At the r2SCAN+rVV10 with HSE06 band edges level, Ge substituting for As in monoclinic Ba3Si2As4 (C2/c) (site (0.25, 0.2, 0.29), multiplicity 8, Wyckoff letter f) shows a ZPL position for hole capture by a center of charge -1 of 0.85 eV, a d_FC (hole capture, initial charge state -1) of 0.23 eV, an average phonon energy for hole capture in charge state -1 of 26 meV, a lower-bound Huang-Rhys factor for capture of a hole by the defect with charge -1 of 8.9, a classical hole capture barrier (q = -1) of 0.41 eV and an emission peak energy for radiative hole capture in charge state -1 of 0.62 eV.